DFT results

When PtRuW2 (Cmmm, #65) is calculated with DFT-r2SCAN, the formation energy per atom is -0.11 eV/atom.
When SrPtTeO6 (P312) (-4.5% biaxial strain in the (0001) plane, other dimensions held) is calculated with DFT-HSE06, the theoretical bandgap is 4.61 eV.